BaHgPbSe3 in P-6 / GGA-PBEsol / electron effective mass: 0.63 m_e
rhombohedral Nb₂LiKO₆ in R3 / DFT-LDA / electron effective mass: 1.35 m_e
2H-CuYO₂ / r²SCAN+rVV10 / electron effective mass: 0.75 m_e
rhombohedral ordered In₀.₅Ga₀.₅Se in R3m / r²SCAN+D3(BJ) / electron effective mass: 0.13 m_e